Relaxed structures from a DFT study of interstitial Ti in InAl3P4 (P-43m)

They can include metastable forms and reference structures, such as a clean host or a free molecule. Learned potentials proposed many of the starting structures, and made any amorphous part.

A periodic cell (Al18In6P24Ti, charge -4, net moment 4 μB), relaxed in HSE06:
49
Lattice="-5.5794 -5.5794 5.5794 -5.5794 5.5794 5.5794 -5.5794 0 -11.1589" pbc="T T T"
Al -8.371 0.006 -8.351
P -7.047 1.471 -7.025
Al -8.367 -2.761 -5.581
In -11.158 0 -5.56
In -5.577 -0.002 -5.611
Al -8.366 2.817 -5.583
P -9.733 -4.032 -4.073
P -7.016 -1.442 -4.128
P -9.692 1.472 -4.141
Al -11.198 -2.767 -2.78
Al -13.95 0.022 -2.781
Al -8.366 0.011 -2.813
Al -2.787 0.005 -2.792
Al -11.119 2.811 -2.803
P -7.022 -4.122 -1.464
P -9.667 -1.469 -1.477
P -4.121 -1.473 -1.47
P -7.018 1.446 -1.468
P -12.583 1.549 -1.513
P -9.673 4.143 -1.468
Al -8.355 -2.807 -0.005
Ti -13.942 0.019 -0.005
In -11.112 -0.028 -0.02
In -5.576 -0.006 -0.007
In -0.043 -0.022 0.004
Al -8.357 2.779 -0.024
P -9.687 -4.146 1.436
P -9.687 1.454 1.434
P -7.046 4.12 1.438
P -12.585 -1.525 1.538
P -7.031 -1.47 1.463
P -1.483 -1.466 1.469
P -4.14 1.444 1.465
Al -11.112 -2.814 2.791
Al -5.581 -2.816 2.811
Al -13.944 0.027 2.778
Al -8.372 0.006 2.784
Al -11.156 2.763 2.765
Al -5.627 2.765 2.786
P -4.151 4.053 4.039
P -7.055 -4.125 4.138
P -9.686 -1.461 4.132
P -4.139 -1.445 4.123
P -7.055 1.434 4.136
Al -8.382 -2.801 5.599
In -11.154 0.009 5.574
Al -8.381 2.773 5.583
P -7.063 -1.437 7.039
P -9.714 1.456 7.041

A periodic cell (Al18In6P24Ti, charge -3, net moment 3 μB), relaxed in HSE06:
49
Lattice="-5.5794 -5.5794 5.5794 -5.5794 5.5794 5.5794 -5.5794 0 -11.1589" pbc="T T T"
Al -8.332 0 -8.361
P -9.65 -1.445 -7.014
P -6.991 1.455 -7.024
P -9.665 4.107 -7.002
Al -8.328 -2.791 -5.56
In -11.119 0.001 -5.567
In -5.532 0.001 -5.56
Al -8.327 2.775 -5.559
P -9.65 -4.133 -4.104
P -12.558 -1.465 -4.103
P -7.003 -1.443 -4.11
P -9.667 1.454 -4.097
P -12.568 4.136 -4.104
Al -11.102 -2.797 -2.776
Al -5.548 -2.775 -2.772
Al -13.919 -0.027 -2.776
Al -8.322 0.001 -2.762
Al -2.751 0.062 -2.771
Al -11.134 2.784 -2.768
P -7.054 -4.141 -1.495
P -4.022 -1.419 -1.498
P -9.665 -1.445 -1.441
P -12.586 1.449 -1.438
P -7.007 1.486 -1.444
P -9.675 4.111 -1.437
Al -8.33 -2.774 0.014
Ti -5.538 -2.793 0.018
In -16.695 0.007 0.012
In -11.115 0.009 0.018
In -5.533 0.076 0.014
Al -8.332 2.799 0.031
P -9.668 -4.101 1.455
P -12.567 -1.468 1.458
P -7.052 -1.414 1.532
P -9.682 1.479 1.471
P -4.07 1.487 1.485
P -7.017 4.131 1.497
Al -11.109 -2.786 2.806
Al -5.532 -2.773 2.813
Al -13.897 -0.028 2.813
Al -8.328 0.062 2.812
Al -5.551 2.796 2.81
P -6.975 -4.102 4.148
P -9.635 -1.459 4.118
P -6.989 1.48 4.165
Al -8.321 -2.782 5.592
In -11.115 -0.074 5.589
Al -8.331 2.801 5.608
P -9.611 1.436 7.116

A periodic cell (Al18In6P24Ti, charge -1, net moment 1 μB), relaxed in HSE06:
49
Lattice="-5.5794 -5.5794 5.5794 -5.5794 5.5794 5.5794 -5.5794 0 -11.1589" pbc="T T T"
Al -8.318 0.001 -8.351
P -9.647 -1.443 -7.015
P -6.993 1.467 -7.016
Al -8.327 -2.783 -5.558
In -11.107 0.002 -5.559
In -5.546 0.001 -5.567
Al -8.328 2.793 -5.559
P -9.645 -4.11 -4.091
P -12.565 -1.447 -4.107
P -7.005 -1.443 -4.104
P -9.666 1.466 -4.104
P -12.562 4.133 -4.103
Al -11.118 -2.787 -2.776
Al -13.913 -0.01 -2.772
Al -8.336 0.002 -2.771
Al -2.76 0.03 -2.763
Al -11.119 2.795 -2.768
P -12.592 1.471 -1.451
P -7.03 1.498 -1.465
P -7.002 -4.144 -1.443
P -15.246 -1.452 -1.426
P -9.674 -1.445 -1.444
P -4.075 -1.422 -1.442
P -9.669 4.131 -1.435
Al -8.386 -2.795 0.019
Ti -5.538 -2.764 0.018
In -16.679 0.012 0.032
In -11.131 0.015 -0.001
In -5.529 0.177 0.011
Al -8.344 2.801 0.022
P -9.68 -4.13 1.475
P -12.564 -1.449 1.46
P -6.996 -1.421 1.473
P -9.662 1.448 1.458
P -4.048 1.499 1.507
P -7.03 4.107 1.509
Al -11.12 -2.784 2.797
Al -13.902 -0.012 2.808
Al -8.319 0.029 2.804
Al -11.118 2.782 2.757
Al -5.54 2.8 2.819
Al -5.538 -2.794 2.867
P -9.623 -1.484 4.106
P -6.976 1.451 4.143
P -6.994 -4.133 4.16
Al -8.309 -2.783 5.599
In -11.114 -0.141 5.591
Al -8.278 2.781 5.598
P -9.664 1.434 7.067

A periodic cell (Al18In6P24Ti, charge -1, net moment 3 μB), relaxed in HSE06:
49
Lattice="-5.5794 -5.5794 5.5794 -5.5794 5.5794 5.5794 -5.5794 0 -11.1589" pbc="T T T"
Al -8.331 0.009 -8.363
P -9.644 -1.433 -7.003
P -6.996 1.458 -7.023
Al -8.329 -2.798 -5.559
In -11.115 0.011 -5.561
In -5.536 0.012 -5.566
Al -8.329 2.772 -5.559
P -9.649 -4.127 -4.096
P -12.557 -1.455 -4.106
P -7.008 -1.431 -4.122
P -9.664 1.457 -4.095
P -12.555 4.144 -4.099
Al -11.112 -2.802 -2.775
Al -13.913 -0.026 -2.77
Al -8.323 0.008 -2.76
Al -2.753 0.029 -2.771
Al -11.126 2.779 -2.767
P -7.036 -4.122 -1.492
P -4.049 -1.442 -1.476
P -15.243 -1.463 -1.421
P -9.677 -1.438 -1.447
P -12.589 1.454 -1.442
P -7.004 1.491 -1.448
P -9.675 4.121 -1.436
Al -8.374 -2.778 0.009
Ti -5.538 -2.8 0.017
In -16.687 0.015 0.019
In -11.122 0.016 0.013
In -5.537 0.092 0.017
Al -8.336 2.81 0.02
P -9.668 -4.115 1.47
P -12.568 -1.46 1.455
P -7.027 -1.438 1.515
P -9.659 1.463 1.462
P -4.072 1.492 1.485
P -7.019 4.123 1.501
Al -11.128 2.802 2.744
Al -11.115 -2.773 2.797
Al -13.901 -0.029 2.808
Al -8.327 0.029 2.811
Al -5.542 2.807 2.818
Al -5.529 -2.778 2.872
P -9.637 -1.462 4.12
P -6.987 1.465 4.148
P -6.996 -4.119 4.155
Al -8.316 -2.771 5.6
In -11.119 -0.099 5.594
Al -8.282 2.799 5.611
P -9.623 1.453 7.108

A periodic cell (Al18In6P24Ti, charge +3, net moment 1 μB), relaxed in DD-RSH-CAM:
49
Lattice="-5.5794 -5.5794 5.5794 -5.5794 5.5794 5.5794 -5.5794 0 -11.1589" pbc="T T T"
P -7.035 1.423 -7.054
P -9.698 -1.484 -7.024
Al -8.401 2.754 -5.699
Al -8.406 -2.812 -5.563
In -5.674 0.062 -5.482
P -9.733 -4.137 -4.12
P -12.631 -1.485 -4.075
P -7.019 -1.535 -4.119
P -9.763 1.398 -4.13
Al -11.168 -2.811 -2.787
Al -8.375 -0.178 -2.784
Al -11.308 2.772 -2.777
Ti -8.328 2.766 -2.765
Al -2.756 -0.022 -2.737
P -4.104 -1.481 -1.451
P -7.002 -4.126 -1.398
P -9.716 -1.527 -1.415
P -12.672 1.42 -1.426
P -6.995 1.386 -1.396
P -9.752 4.132 -1.389
In -11.073 0.08 -0.08
Al -8.338 -2.808 0.038
In -5.475 -0.134 0.131
Al -8.38 2.799 0.174
P -12.57 -1.431 1.447
P -9.65 -4.176 1.462
P -7.049 -1.485 1.505
P -1.491 -1.458 1.454
P -9.712 1.415 1.521
P -4.12 1.453 1.486
P -7.005 4.121 1.505
Al -10.979 -2.81 2.818
Al -5.58 -2.831 2.818
Al -8.345 -0.022 2.833
Al -2.816 -0.029 2.8
Al -13.95 0.14 2.834
Al -11.147 2.77 2.84
Al -5.579 2.757 2.816
P -7.04 1.457 4.144
P -4.148 4.121 4.123
P -7.03 -4.139 4.156
P -9.662 -1.462 4.18
In -5.685 -0.12 5.512
Al -8.349 -2.828 5.613
In -11.138 -0.026 5.617
Al -8.384 2.755 5.603
In -5.598 5.55 5.592
P -9.708 1.442 7.056
Al -8.398 -0.022 8.365

A periodic cell (Al18In6P24Ti, charge +2, net moment 2 μB), relaxed in DD-RSH-CAM:
49
Lattice="-5.5794 -5.5794 5.5794 -5.5794 5.5794 5.5794 -5.5794 0 -11.1589" pbc="T T T"
P -7.041 1.434 -7.046
Al -8.427 -2.742 -5.575
In -11.129 -0.002 -5.552
In -5.594 -0.014 -5.608
Al -8.33 2.764 -5.586
P -9.688 -4.128 -4.117
P -12.596 -1.463 -4.121
P -7.032 -1.47 -4.125
P -9.668 1.456 -4.104
Al -11.137 2.842 -2.852
Al -11.164 -2.821 -2.771
Al -8.388 -0.047 -2.779
Al -2.767 0 -2.782
Al -5.656 2.62 -2.649
P -12.756 1.606 -1.612
P -4.121 -1.472 -1.49
P -9.684 4.107 -1.455
P -15.242 -1.452 -1.441
P -9.732 -1.469 -1.366
P -7.106 1.367 -1.38
In -11.375 0.209 -0.228
Al -8.23 -2.949 -0.098
In -16.718 0.005 -0.012
In -5.541 -0.033 0.008
Al -8.386 2.774 0.025
P -9.702 -4.124 1.445
P -12.508 -1.466 1.427
Ti -9.777 -1.392 1.379
P -1.458 -1.422 1.434
P -9.715 1.352 1.434
P -4.121 1.46 1.443
P -7.056 -1.474 1.452
P -7.042 4.104 1.46
Al -5.587 -2.818 2.799
Al -13.939 -0.045 2.75
Al -2.796 0.002 2.776
Al -11.136 2.773 2.752
Al -5.535 2.817 2.786
Al -8.221 0.095 2.92
P -12.544 1.369 4.034
P -7.025 -4.138 4.118
P -9.677 -1.483 4.095
P -4.153 -1.439 4.097
P -6.962 1.537 4.193
Al -8.326 -2.82 5.581
In -11.154 -0.046 5.578
Al -8.382 2.821 5.594
P -9.732 1.455 6.997
Al -8.41 -0.018 8.309

A periodic cell (Al18In6P24Ti, charge +1, net moment 3 μB), relaxed in DD-RSH-CAM with forces of up to 0.16 eV/Å left:
49
Lattice="-5.5794 -5.5794 5.5794 -5.5794 5.5794 5.5794 -5.5794 0 -11.1589" pbc="T T T"
P -7.041 -1.443 -9.691
P -7.048 1.488 -7.039
Al -8.345 -2.778 -5.61
In -5.582 0.023 -5.581
Al -8.487 2.683 -5.475
P -9.639 -4.177 -4.199
P -7.046 -1.44 -4.128
P -9.781 1.403 -4.047
Al -11.072 -2.895 -2.91
Al -8.377 -0.011 -2.764
Al -2.792 0.029 -2.793
Al -11.193 2.803 -2.754
Al -5.604 -2.729 -2.75
P -7.068 -4.096 -1.468
P -15.266 -1.459 -1.465
P -9.768 -1.45 -1.459
P -4.123 -1.411 -1.453
P -12.618 1.403 -1.453
P -7.044 1.475 -1.469
P -9.707 4.141 -1.462
Ti -12.567 -1.388 -1.396
Al -8.408 -2.774 -0.003
In -5.595 0.023 0.001
Al -8.324 2.854 -0.018
In -10.975 0.186 0.173
P -12.605 -1.447 1.393
P -7.066 -1.432 1.444
P -9.709 -4.112 1.454
P -4.129 1.464 1.457
P -7.02 4.158 1.471
P -9.583 1.601 1.577
Al -11.165 -2.78 2.765
Al -5.621 -2.743 2.8
Al -13.927 -0.016 2.775
Al -8.336 0.007 2.838
Al -2.8 0.024 2.785
Al -5.568 2.796 2.778
P -7.047 -4.102 4.129
P -9.712 -1.452 4.113
P -4.12 -1.447 4.117
P -7.016 1.484 4.141
In -11.185 0.011 5.54
Al -8.394 -2.787 5.584
In -5.599 -0.023 5.577
Al -8.362 2.836 5.562
In -5.6 5.567 5.553
P -9.782 1.549 6.967
P -7.067 -1.456 7.057
Al -8.498 0.114 8.251

A periodic cell (Al18In6P24Ti, net moment 4 μB), relaxed in DD-RSH-CAM:
49
Lattice="-5.5794 -5.5794 5.5794 -5.5794 5.5794 5.5794 -5.5794 0 -11.1589" pbc="T T T"
P -7.044 1.452 -7.038
Al -8.368 -2.736 -5.58
In -11.154 -0.003 -5.575
In -5.581 -0.002 -5.593
Al -8.368 2.768 -5.581
P -9.741 -4.111 -4.111
P -7.017 -1.453 -4.119
P -9.697 1.453 -4.125
Al -11.187 -2.783 -2.777
Al -8.347 0.01 -2.807
Al -2.799 0 -2.807
Al -11.133 2.796 -2.806
Al -5.552 2.77 -2.787
P -7.024 -4.112 -1.458
P -9.647 -1.496 -1.501
P -4.12 -1.448 -1.463
P -12.574 1.47 -1.473
P -7.03 1.463 -1.462
P -9.701 4.104 -1.444
Al -8.349 -2.796 0.005
Ti -13.946 0.003 -0.006
In -11.001 -0.019 -0.014
In -5.575 0.003 -0.004
In -0.154 -0.02 0.002
Al -8.348 2.797 0
P -9.699 -4.129 1.436
P -12.567 -1.457 1.486
P -1.506 -1.494 1.494
P -7.035 -1.445 1.456
P -9.666 1.477 1.473
P -4.125 1.464 1.458
P -7.03 4.133 1.456
Al -5.583 -2.786 2.786
Al -8.358 0 2.8
Al -2.811 0.007 2.801
Al -11.153 2.792 2.787
Al -5.606 2.77 2.782
Al -13.952 -0.004 2.853
P -7.071 -4.101 4.1
P -4.137 -1.456 4.115
P -9.705 -1.447 4.116
P -7.038 1.451 4.139
P -4.167 4.121 4.086
Al -8.389 -2.782 5.573
In -11.157 0.002 5.575
Al -8.387 2.783 5.572
P -7.036 -1.475 7.016
P -9.713 1.467 7.032
Al -8.364 -0.005 8.301

A periodic cell (Al18In6P24Ti, charge -1, net moment 5 μB), relaxed in DD-RSH-CAM:
49
Lattice="-5.5794 -5.5794 5.5794 -5.5794 5.5794 5.5794 -5.5794 0 -11.1589" pbc="T T T"
Al -8.328 0.002 -8.356
P -9.646 -1.446 -7.012
P -6.995 1.462 -7.024
Al -8.328 -2.792 -5.56
In -11.112 0.002 -5.561
In -5.54 0.002 -5.564
Al -8.329 2.781 -5.56
P -9.644 -4.13 -4.095
P -12.56 -1.463 -4.104
P -7.007 -1.445 -4.111
P -9.663 1.461 -4.096
P -12.566 4.136 -4.098
Al -11.106 -2.795 -2.775
Al -13.913 -0.034 -2.77
Al -8.326 0.002 -2.768
Al -2.75 0.065 -2.775
Al -11.13 2.786 -2.767
P -7.043 -4.142 -1.488
P -4.029 -1.423 -1.489
P -7.013 1.487 -1.451
P -15.246 -1.468 -1.424
P -9.666 -1.445 -1.447
P -12.591 1.45 -1.445
P -9.674 4.113 -1.437
Al -8.348 -2.775 0.011
Ti -5.537 -2.796 0.015
In -16.692 0.009 0.021
In -11.12 0.009 0.012
In -5.536 0.089 0.017
Al -8.334 2.802 0.026
P -9.673 -4.103 1.459
P -12.568 -1.466 1.46
P -7.045 -1.421 1.525
P -9.675 1.476 1.465
P -4.064 1.487 1.489
P -7.024 4.124 1.507
Al -11.113 -2.782 2.804
Al -5.532 -2.773 2.83
Al -13.903 -0.035 2.809
Al -8.33 0.065 2.815
Al -11.126 2.805 2.787
Al -5.545 2.797 2.812
P -6.98 -4.106 4.15
P -9.628 -1.463 4.112
P -6.984 1.477 4.16
Al -8.317 -2.781 5.594
In -11.117 -0.094 5.593
Al -8.311 2.804 5.608
P -9.617 1.435 7.106

A periodic cell (Al18In6P24Ti, charge -2, net moment 4 μB), relaxed in DD-RSH-CAM:
49
Lattice="-5.5794 -5.5794 5.5794 -5.5794 5.5794 5.5794 -5.5794 0 -11.1589" pbc="T T T"
Al -8.334 0.01 -8.366
P -9.642 -1.441 -7.012
P -6.993 1.456 -7.023
P -9.663 4.109 -6.999
Al -8.33 -2.801 -5.559
In -11.12 0.009 -5.569
In -5.53 0.009 -5.557
Al -8.328 2.766 -5.559
P -9.644 -4.135 -4.095
P -12.556 -1.463 -4.102
P -7.012 -1.439 -4.113
P -9.666 1.456 -4.094
P -12.562 4.14 -4.097
Al -11.105 -2.807 -2.776
Al -5.556 -2.76 -2.785
Al -13.924 -0.028 -2.779
Al -8.32 0.01 -2.757
Al -2.752 0.051 -2.772
Al -11.133 2.773 -2.766
P -7.039 -4.147 -1.485
P -4.028 -1.425 -1.492
P -9.67 -1.443 -1.449
P -12.595 1.447 -1.443
P -7.005 1.492 -1.444
P -9.676 4.112 -1.441
Al -8.338 -2.762 0.004
Ti -5.538 -2.816 0.018
In -16.696 0.019 0.011
In -11.114 0.019 0.019
In -5.538 0.062 0.018
Al -8.34 2.806 0.025
P -9.662 -4.096 1.459
P -12.568 -1.466 1.455
P -7.05 -1.423 1.531
P -9.676 1.485 1.476
P -4.071 1.492 1.482
P -7.032 4.119 1.511
Al -11.112 -2.777 2.8
Al -5.522 -2.762 2.821
Al -13.891 -0.03 2.818
Al -8.327 0.052 2.812
Al -5.545 2.803 2.816
P -6.98 -4.096 4.14
P -9.624 -1.466 4.108
P -6.992 1.484 4.159
Al -8.313 -2.774 5.595
In -11.119 -0.12 5.594
Al -8.318 2.815 5.615
P -9.619 1.429 7.1

A periodic cell (Al18In6P24Ti, charge -4, net moment 4 μB), relaxed in DD-RSH-CAM:
49
Lattice="-5.5794 -5.5794 5.5794 -5.5794 5.5794 5.5794 -5.5794 0 -11.1589" pbc="T T T"
Al -8.372 0.008 -8.352
P -7.048 1.473 -7.027
Al -8.367 -2.757 -5.581
In -11.158 0.002 -5.561
In -5.576 0 -5.61
Al -8.367 2.814 -5.583
P -9.731 -4.033 -4.077
P -7.017 -1.442 -4.125
P -9.69 1.473 -4.138
Al -11.2 -2.769 -2.784
Al -13.95 0.022 -2.782
Al -8.364 0.012 -2.812
Al -2.787 0.003 -2.791
Al -11.117 2.809 -2.799
P -7.025 -4.12 -1.466
P -9.663 -1.476 -1.485
P -4.121 -1.475 -1.471
P -12.586 1.548 -1.51
P -7.019 1.451 -1.47
P -9.67 4.141 -1.468
Al -8.354 -2.806 -0.005
Ti -13.942 0.021 -0.005
In -11.103 -0.028 -0.022
In -5.576 -0.005 -0.007
In -0.052 -0.021 0.008
Al -8.355 2.78 -0.023
P -9.683 -4.144 1.438
P -9.683 1.457 1.437
P -7.046 4.118 1.443
P -12.588 -1.523 1.534
P -7.032 -1.472 1.464
P -1.487 -1.473 1.478
P -4.139 1.448 1.467
Al -11.112 -2.815 2.787
Al -5.581 -2.816 2.81
Al -13.945 0.026 2.779
Al -8.371 0.004 2.783
Al -11.156 2.764 2.765
Al -5.626 2.764 2.789
P -4.149 4.057 4.044
P -7.058 -4.123 4.135
P -9.686 -1.463 4.127
P -4.138 -1.447 4.12
P -7.059 1.436 4.135
Al -8.384 -2.801 5.598
In -11.154 0.009 5.574
Al -8.382 2.773 5.583
P -7.065 -1.439 7.038
P -9.712 1.458 7.043

A periodic cell (Al18In6P24Ti, charge -3, net moment 3 μB), relaxed in DD-RSH-CAM:
49
Lattice="-5.5794 -5.5794 5.5794 -5.5794 5.5794 5.5794 -5.5794 0 -11.1589" pbc="T T T"
Al -8.33 0 -8.359
P -9.647 -1.448 -7.016
P -6.993 1.46 -7.024
P -9.664 4.107 -7.005
Al -8.328 -2.79 -5.56
In -11.116 0.001 -5.566
In -5.535 0.001 -5.561
Al -8.327 2.778 -5.559
P -9.645 -4.13 -4.098
P -12.561 -1.465 -4.103
P -7.006 -1.445 -4.108
P -9.665 1.459 -4.096
P -12.569 4.134 -4.102
Al -11.104 -2.796 -2.776
Al -13.921 -0.028 -2.778
Al -8.324 0.001 -2.763
Al -2.753 0.063 -2.769
Al -11.132 2.786 -2.768
P -7.05 -4.139 -1.491
P -4.025 -1.422 -1.495
P -9.664 -1.447 -1.444
P -12.591 1.453 -1.445
P -7.012 1.488 -1.449
P -9.672 4.11 -1.438
Al -8.333 -2.775 0.014
Ti -5.538 -2.794 0.018
In -16.692 0.008 0.016
In -11.118 0.01 0.013
In -5.534 0.085 0.015
Al -8.333 2.798 0.03
P -9.668 -4.101 1.457
P -12.567 -1.467 1.461
P -7.049 -1.417 1.53
P -9.68 1.479 1.47
P -4.066 1.489 1.49
P -7.024 4.126 1.504
Al -11.109 -2.787 2.806
Al -5.533 -2.774 2.816
Al -13.895 -0.03 2.816
Al -8.325 0.063 2.809
Al -11.127 2.804 2.804
Al -5.55 2.795 2.81
P -6.977 -4.101 4.149
P -9.628 -1.464 4.111
P -6.989 1.48 4.162
Al -8.32 -2.783 5.592
In -11.115 -0.086 5.59
Al -8.328 2.801 5.607
P -9.615 1.438 7.112

A periodic cell (Al18In6P24Ti, charge -1, net moment 1 μB), relaxed in DD-RSH-CAM:
49
Lattice="-5.5794 -5.5794 5.5794 -5.5794 5.5794 5.5794 -5.5794 0 -11.1589" pbc="T T T"
Al -8.316 0.003 -8.351
P -9.645 -1.442 -7.02
P -6.996 1.469 -7.016
Al -8.324 -2.778 -5.557
In -11.112 0.002 -5.56
In -5.544 0.001 -5.573
Al -8.326 2.795 -5.558
P -9.656 -4.1 -4.101
P -12.563 -1.446 -4.101
P -7.001 -1.438 -4.099
P -9.667 1.469 -4.109
P -12.569 4.132 -4.105
Al -11.119 -2.786 -2.77
Al -13.886 -0.008 -2.751
Al -8.34 0.007 -2.774
Al -2.738 0.027 -2.777
Al -11.117 2.796 -2.773
P -4.073 -1.402 -1.458
P -7.033 1.501 -1.468
P -6.995 -4.155 -1.438
P -15.238 -1.449 -1.43
P -9.671 -1.442 -1.445
P -12.578 1.483 -1.439
P -9.665 4.133 -1.444
Al -8.391 -2.793 0.019
Ti -5.536 -2.775 0.021
In -16.684 0.009 0.024
In -11.132 0.012 0.007
In -5.524 0.189 0.013
Al -8.356 2.796 0.016
P -9.674 -4.137 1.474
P -12.574 -1.445 1.469
P -7.018 -1.404 1.466
P -9.658 1.44 1.466
P -4.042 1.51 1.514
P -7.033 4.08 1.508
Al -11.125 -2.791 2.785
Al -5.531 -2.78 2.849
Al -13.917 0.003 2.797
Al -8.329 0.024 2.827
Al -11.114 2.783 2.757
Al -5.54 2.798 2.833
P -6.986 -4.121 4.145
P -9.622 -1.511 4.101
P -6.993 1.462 4.156
Al -8.298 -2.784 5.601
In -11.105 -0.179 5.598
Al -8.304 2.793 5.604
P -9.665 1.396 7.077

A periodic cell (Al18In6P24Ti, charge -1, net moment 3 μB), relaxed in DD-RSH-CAM:
49
Lattice="-5.5794 -5.5794 5.5794 -5.5794 5.5794 5.5794 -5.5794 0 -11.1589" pbc="T T T"
Al -8.329 0.011 -8.359
P -9.641 -1.436 -7.006
P -6.997 1.462 -7.022
Al -8.329 -2.799 -5.559
In -11.114 0.01 -5.561
In -5.537 0.011 -5.567
Al -8.329 2.773 -5.558
P -9.644 -4.124 -4.091
P -12.558 -1.456 -4.104
P -7.011 -1.433 -4.119
P -9.664 1.461 -4.095
P -12.556 4.145 -4.094
Al -11.112 -2.803 -2.775
Al -13.913 -0.027 -2.771
Al -8.326 0.01 -2.764
Al -2.754 0.03 -2.767
Al -11.126 2.778 -2.767
P -7.033 -4.124 -1.483
P -9.676 -1.438 -1.452
P -4.052 -1.442 -1.47
P -7.01 1.495 -1.454
P -15.241 -1.464 -1.424
P -12.594 1.457 -1.447
P -9.673 4.119 -1.439
Al -8.384 -2.779 0.01
Ti -5.538 -2.799 0.017
In -16.684 0.016 0.021
In -11.125 0.017 0.01
In -5.538 0.108 0.018
Al -8.339 2.809 0.019
P -9.669 -4.116 1.474
P -12.57 -1.46 1.457
P -7.025 -1.439 1.509
P -9.659 1.463 1.462
P -4.065 1.496 1.491
P -7.028 4.116 1.507
Al -11.127 2.801 2.742
Al -11.116 -2.772 2.796
Al -13.901 -0.029 2.809
Al -8.326 0.03 2.808
Al -5.541 2.807 2.819
Al -5.53 -2.779 2.874
P -9.628 -1.469 4.113
P -6.987 1.464 4.144
P -6.996 -4.118 4.154
Al -8.312 -2.772 5.601
In -11.119 -0.115 5.595
Al -8.273 2.799 5.609
P -9.626 1.452 7.099

A periodic cell (Al18In6P24Ti, charge +1, net moment 3 μB), relaxed in HSE06 with forces of up to 0.13 eV/Å left:
49
Lattice="-5.5794 -5.5794 5.5794 -5.5794 5.5794 5.5794 -5.5794 0 -11.1589" pbc="T T T"
P -7.036 1.465 -7.034
In -11.139 -5.556 -5.583
Al -8.404 -2.728 -5.569
In -11.134 0.019 -5.551
In -5.585 0.028 -5.585
Al -8.348 2.793 -5.578
P -9.695 -4.101 -4.119
P -12.602 -1.433 -4.121
P -7.027 -1.439 -4.119
P -9.685 1.473 -4.101
Al -11.163 -2.784 -2.773
Al -8.381 -0.013 -2.772
Al -2.767 0.03 -2.783
Al -11.136 2.86 -2.824
Al -5.663 2.692 -2.677
P -12.703 1.58 -1.556
P -4.121 -1.436 -1.477
P -9.714 -1.452 -1.406
P -15.255 -1.427 -1.444
P -7.075 1.402 -1.385
P -9.69 4.146 -1.44
In -11.323 0.175 -0.165
Al -8.256 -2.885 -0.093
In -5.556 -0.016 0.023
Al -8.377 2.798 0.024
P -12.559 -1.457 1.446
Ti -9.754 -1.382 1.401
P -1.453 -1.403 1.445
P -4.123 1.475 1.45
P -9.696 -4.098 1.457
P -7.045 -1.45 1.471
P -9.697 1.419 1.453
P -7.031 4.136 1.459
Al -5.585 -2.79 2.798
Al -13.944 -0.014 2.757
Al -2.793 0.027 2.791
Al -11.138 2.795 2.767
Al -5.545 2.831 2.789
Al -8.249 0.114 2.907
P -7.013 -4.12 4.133
P -9.67 -1.46 4.114
P -4.146 -1.42 4.115
P -12.559 1.402 4.061
P -6.971 1.542 4.195
Al -8.337 -2.794 5.58
In -11.146 -0.021 5.57
Al -8.383 2.842 5.596
P -9.725 1.47 7.005
Al -8.398 0.013 8.329

A periodic cell (Al18In6P24Ti, charge +1, net moment 3 μB), relaxed in DD-RSH-CAM with forces of up to 0.15 eV/Å left:
49
Lattice="-5.5794 -5.5794 5.5794 -5.5794 5.5794 5.5794 -5.5794 0 -11.1589" pbc="T T T"
P -7.039 1.467 -7.036
In -11.139 -5.554 -5.584
Al -8.405 -2.728 -5.569
In -11.134 0.02 -5.552
In -5.585 0.028 -5.586
Al -8.348 2.792 -5.578
P -9.693 -4.099 -4.117
P -12.603 -1.434 -4.118
P -7.029 -1.441 -4.117
P -9.682 1.476 -4.098
Al -11.163 -2.784 -2.771
Al -8.381 -0.014 -2.771
Al -2.767 0.029 -2.781
Al -11.136 2.861 -2.824
Al -5.662 2.692 -2.677
P -12.707 1.585 -1.561
P -4.119 -1.44 -1.48
P -9.714 -1.453 -1.407
P -15.252 -1.43 -1.446
P -7.078 1.405 -1.387
P -9.687 4.141 -1.442
In -11.326 0.178 -0.166
Al -8.256 -2.884 -0.092
In -5.555 -0.016 0.022
Al -8.377 2.798 0.024
P -12.562 -1.458 1.447
Ti -9.754 -1.382 1.401
P -1.455 -1.404 1.446
P -9.692 -4.098 1.46
P -7.045 -1.452 1.473
P -9.697 1.421 1.454
P -4.12 1.478 1.453
P -7.032 4.134 1.462
Al -5.584 -2.79 2.798
Al -13.944 -0.015 2.758
Al -2.793 0.027 2.792
Al -11.138 2.795 2.768
Al -5.545 2.831 2.79
Al -8.25 0.113 2.906
P -7.017 -4.116 4.13
P -9.666 -1.464 4.114
P -4.144 -1.423 4.113
P -12.563 1.404 4.058
P -6.975 1.545 4.193
Al -8.336 -2.794 5.582
In -11.146 -0.022 5.569
Al -8.384 2.842 5.596
P -9.723 1.471 7.008
Al -8.398 0.013 8.33

A periodic cell (Al18In6P24Ti, charge +4), relaxed in HSE06:
49
Lattice="-5.5794 -5.5794 5.5794 -5.5794 5.5794 5.5794 -5.5794 0 -11.1589" pbc="T T T"
P -7.117 1.411 -7.031
Al -8.388 -2.805 -5.779
In -5.489 0.096 -5.701
Al -8.421 2.783 -5.602
P -7.032 -1.459 -4.151
P -9.749 1.452 -4.171
P -9.728 -4.149 -4.144
P -4.156 1.411 -4.077
Al -11.37 -2.805 -2.81
Ti -8.384 -2.795 -2.803
Al -2.772 -0.015 -2.77
Al -8.383 0.172 -2.801
Al -11.179 2.78 -2.839
Al -5.587 2.778 -2.769
P -7.042 -4.148 -1.459
P -9.736 -1.46 -1.451
P -12.611 1.416 -1.529
P -4.103 -1.449 -1.433
P -7.015 1.452 -1.433
P -9.737 4.051 -1.445
In -5.571 -0.015 0.003
Al -8.343 2.781 0
In -11.275 0.097 0.091
Al -8.379 -2.804 0.176
P -12.607 -1.526 1.421
P -9.651 1.412 1.428
P -4.152 1.458 1.44
P -1.48 -1.461 1.47
P -7.019 -1.443 1.466
P -7.066 4.117 1.459
Al -2.846 -0.011 2.739
Al -5.595 -2.81 2.776
Al -13.963 -0.19 2.776
Al -8.342 -0.011 2.814
Al -10.978 2.775 2.785
Al -5.596 2.77 2.777
P -7.052 -4.099 4.115
P -9.705 -1.465 4.084
P -4.167 -1.446 4.087
P -7.038 1.458 4.116
In -5.717 5.446 5.44
In -5.613 -0.015 5.548
Al -8.411 -2.812 5.566
Al -8.355 2.768 5.571
In -11.046 -0.13 5.687
P -7.081 -1.447 6.986
P -9.713 1.479 7.022
Al -8.412 -0.015 8.324
P -9.698 -1.466 9.671
